PBEsol predicts that C₃HfTa₂ [No. 71] has a DOS within ~0.2 eV of EF of 0.276 states/eV per atom, a G_Hill of 222.8 GPa, a VRH-averaged elastic modulus E of 540.4 GPa, an intraband plasma frequency ωp (isotropic average) of 6.734 eV, a product of resistivity and electron mean free path, averaged over directions of 9.210 10⁻¹⁶ Ω m² and a νH of 0.213.
PET-OMAD-S (machine-learned potential) gives GeHgRb₂Se₄ [No. 121] an average volume per atom of 28.8 Å^3/atom.
r2SCAN predicts that copper nickel tin sulfide (Cu₂NiSnS₄) [No. 82] has an average volume per atom of 19.1 Å^3/atom.
PBEsol predicts that Mn₃SiTa₂ [No. 166] has a lowest q = 0 optical phonon frequency ν_opt (minus sign if imaginary) of 151.7 cm^-1.
HSE06 gives kagome iron germanide (under uniaxial strain of -3.6% in the [11̄00] direction, other dimensions fixed) a lowest q = 0 optical phonon frequency ν_opt (minus sign if imaginary) of 96.17 cm^-1.
r2SCAN gives CsScGeBr6 [P312] (at 2 GPa) a ΔV/V of -13.64 %.
MACE-MPA-0 (machine-learned potential) gives Hg₇S₃Te₄ [No. 44] an average volume per atom of 32.6 Å^3/atom.
PBEsol predicts that Ba3In2O6 [I4/mmm] (remark: without LO-TO splitting) has a highest phonon wavenumber at q = 0 (without LO–TO splitting) of 561 cm^-1.
r2SCAN predicts that CdCo₂Pt₈Zn [No. 139] (at p = 15 GPa) has a ΔV/V of -5.630 %.
HISS gives Al₃BN₂P₂ [No. 115] an average volume per atom of 12.7 Å^3/atom.
r2SCAN predicts that CN₃Zr₄ [No. 221] has an average volume per atom of 12.3 Å^3/atom.
vdW-DF-C09 predicts that CaSbSr [No. 139] (remark: doubtful: the gap is so narrow that the bands may be crossed or inverted) has a calculated minimum direct energy gap of 0.098 eV.